Compound & Symmetry & Case & Functional & Remark & Surface energy [J/m²] \\
\hline
SrIn$_{5}$ & Cmmm & (100) facet, thickness t = 9.4 Å & WC & doubtful: it includes the strain energy of another functional's geometry & 0.6 \\